DFT-r2SCAN run on KNaPuF6 (space group P-31c) finished: theoretical minimum direct band gap = 1.50 eV, theoretical E_g (with SOC) = 1.28 eV
DFT-HSE06 run on C12H7ClFN3 (space group P-1) finished: theoretical minimum direct band gap = 3.27 eV, theoretical E_g (with SOC) = 3.27 eV